Computed values

When the O-site N dopant in a-InGaZnO4 (3 K/ps quench) (at an O site originally bonded to Ga at 1.84 Å, In at 2.06 Å, In at 2.12 Å) is calculated with hybrid DFT (HSE06) (remark: a learned potential made the glass; not checked against measurements, and a related check on crystals missed; one site in one model), the (1-/1+) charge transition level above the VBM is 1.65 eV.